formula, system, functional, remark, classical capture barrier from the configuration-coordinate curves (hole capture at charge +2) [eV], Marcus capture barrier (hole capture at charge +2) [eV]
4H-carborundum, "complex formed by carbon on the silicon site and a substitutional fluorine impurity at the carbon site (CSi–FC), Si at the h site, C at the k site, total moment 0 μB for q = +3 and 1 μB for q = +2, metastable geometry for q = +3", hybrid DFT (HSE06), "such barriers missed their lab check, and real ones can be far lower", 0.18, 0.20